DFT results

At the r2SCAN level, the (100) surface plane of C2OZr4 (C2/m) shows a surface energy per unit area of 1.8 J m⁻².